Calculated properties

PET-MAD-S 1.6 (machine-learned potential) predicts that K3Au3Sb2 (space group R-3m) has a formation energy of -0.55 eV per atom.